Computed values

Within PET-OMat-S (machine-learned potential), ZrWN2 (#166) is found to have a cell volume per atom of 11.1 Å³ per atom.